DFT results

Ra₂LaOsO₆ (No. 225), (110) slab, 9.1 Å thick film
functional: DFT-PBEsol
remark: not the ground state; doubtful
surface energy: 1.13 J/m2

Pb3SnS2Se2 (P4/mmm), (110) surface, 11.9 Å film
functional: DFT-PBEsol
surface energy: 0.22 J/m2

NbVFe₂ (No. 123), (110) slab, 7.9 Å thick film
functional: DFT (LDA)
remark: doubtful: it includes the strain energy of another functional's geometry
surface energy: 3.30 J/m2

TiTaNb₂C₃ (No. 160), (112̄0) slab, 7.8 Å thick film
functional: r2SCAN+SOC
remark: doubtful: it includes the strain energy of another functional's geometry
surface energy: 3.41 J/m2

Y₄Ru₃Ni (No. 139), (100) slab, 9.5 Å thick film
functional: HISS
remark: doubtful: it includes the strain energy of another functional's geometry
surface energy: 1.69 J/m2

Fr₂WOCl₅ (No. 107), (100) slab, 14.3 Å thick film
functional: hybrid DFT (HSE06)
remark: doubtful: it includes the strain energy of another functional's geometry
surface energy: 0.08 J/m2

YMoO3 (Pnma), (100) surface, 8.8 Å film
functional: PET-OMat-S (machine-learned potential)
remark: not the ground state
surface energy: 1.46 J/m2

WRu₂Si (No. 123), (110) slab, 8.1 Å thick film
functional: DFT-PBEsol
surface energy: 2.83 J/m2

ScWN₃ (No. 11), (010) slab, 5.2 Å thick film
functional: MACE-MPA-0 (machine-learned potential)
surface energy: 1.29 J/m2

Ir₃Zn₂ (No. 166), (101̄1) slab, 9.4 Å thick film
functional: DFT (LDA)
remark: doubtful: it includes the strain energy of another functional's geometry
surface energy: 2.63 J/m2

Zr2MoGe6 (C222), (001) surface, 6.9 Å film
functional: DFT (r2SCAN)
surface energy: 1.51 J/m2

NaBC (No. 194), (112̄0) slab, 7.0 Å thick film
functional: optB88-vdW
remark: doubtful: it includes the strain energy of another functional's geometry
surface energy: 1.73 J/m2

Co₅Cu (No. 187), (112̄0) slab, 6.2 Å thick film
functional: DFT (r2SCAN)
surface energy: 2.34 J/m2

KGeO6I (P312), (11-20) surface, 5.0 Å film
functional: r2SCAN+rVV10
surface energy: 0.97 J/m2

Au₈Ag (No. 139), (110) slab, 12.2 Å thick film
functional: r2SCAN+SOC
remark: doubtful: it includes the strain energy of another functional's geometry
surface energy: 1.09 J/m2

Al₂GeTe (No. 122), (110) slab, 14.8 Å thick film
functional: SCAN
remark: doubtful: it includes the strain energy of another functional's geometry
surface energy: 0.71 J/m2